DFT results

compound  symmetry  theory  calculated band gap Eg [eV]
tetragonal GaCuBa  P4/nmm, No. 129  HISS  0.00
monoclinic Cd2PbSnSeTe3  Pm, No. 6  DD-r2SCANH  1.34